DFT results

According to binary-encounter-Bethe (BEB) theory on Hartree-Fock orbitals with an ωB97M-V threshold, gaseous NFCl (name: chlorofluoronitrogen) (remark: not checked against measurements) has a peak electron-impact TICS of 5.29 Å² and a position of the maximum in the electron ionisation cross-section of 92 eV.
At the binary-encounter-Bethe (BEB) theory on Hartree-Fock orbitals with an ωB97M-V threshold level, gaseous Si(OtBu) (name: (tert-butoxo)silicon) (remark: not checked against measurements) shows a peak electron-impact TICS of 15.4 Å² and a position of the maximum in the electron ionisation cross-section of 72 eV.
At the binary-encounter-Bethe (BEB) theory on Hartree-Fock orbitals with an ωB97M-V threshold level, gaseous ReS (name: rhenium monosulfide) (remark: not checked against measurements; Hartree-Fock's electronic state may differ from DFT's; a ground state's spin is unsure) shows a peak electron-impact TICS of 9.90 Å² and a position of the maximum in the electron ionisation cross-section of 58 eV.
According to binary-encounter-Bethe (BEB) theory on Hartree-Fock orbitals with an ωB97M-V threshold, gaseous SbHMe2 (name: hydridodimethylantimony) (remark: not checked against measurements) has a peak electron-impact TICS of 11.1 Å² and a position of the maximum in the electron ionisation cross-section of 63 eV.
At the binary-encounter-Bethe (BEB) theory on Hartree-Fock orbitals with an ωB97M-V threshold level, gaseous RuCl(CO) (name: carbonylchlororuthenium) (remark: not checked against measurements; Hartree-Fock's electronic state may differ from DFT's; a ground state's spin is unsure) shows a peak electron-impact TICS of 10.9 Å² and a position of the maximum in the electron ionisation cross-section of 78 eV.
At the binary-encounter-Bethe (BEB) theory on Hartree-Fock orbitals with an ωB97M-V threshold level, gaseous SiI(NMe2)3 (name: tris(dimethylamino)iodosilane) (remark: not checked against measurements) shows a peak electron-impact TICS of 31.5 Å² and a position of the maximum in the electron ionisation cross-section of 70 eV.
At the binary-encounter-Bethe (BEB) theory on Hartree-Fock orbitals with an ωB97M-V threshold level, gaseous CCl2Br2 (name: dibromodichloromethane) (remark: not checked against measurements) shows a peak electron-impact TICS of 15.1 Å² and a position of the maximum in the electron ionisation cross-section of 68 eV.
According to binary-encounter-Bethe (BEB) theory on Hartree-Fock orbitals with an ωB97M-V threshold, gaseous Rh(SiH3) (name: (silyl)rhodium) (remark: not checked against measurements; Hartree-Fock's electronic state may differ from DFT's) has a peak electron-impact TICS of 10.3 Å² and a position of the maximum in the electron ionisation cross-section of 65 eV.
At the binary-encounter-Bethe (BEB) theory on Hartree-Fock orbitals with an ωB97M-V threshold level, gaseous V(OMe)2 (name: dimethoxovanadium) (remark: not checked against measurements; Hartree-Fock's electronic state may differ from DFT's) shows a peak electron-impact TICS of 12.3 Å² and a position of the maximum in the electron ionisation cross-section of 86 eV.
According to binary-encounter-Bethe (BEB) theory on Hartree-Fock orbitals with an ωB97M-V threshold, gaseous AlBr3(SMe2) (name: tribromo(dimethyl sulfide)aluminium) (remark: not checked against measurements) has a peak electron-impact TICS of 23.0 Å² and a position of the maximum in the electron ionisation cross-section of 64 eV.
According to binary-encounter-Bethe (BEB) theory on Hartree-Fock orbitals with an ωB97M-V threshold, gaseous SeH (name: selenium monohydride) (remark: not checked against measurements) has a peak electron-impact TICS of 4.71 Å² and a position of the maximum in the electron ionisation cross-section of 56 eV.
According to binary-encounter-Bethe (BEB) theory on Hartree-Fock orbitals with an ωB97M-V threshold, gaseous ZnEt2(NCMe) (name: (acetonitrile)diethylzinc) (remark: not checked against measurements) has a peak electron-impact TICS of 20.7 Å² and a position of the maximum in the electron ionisation cross-section of 76 eV.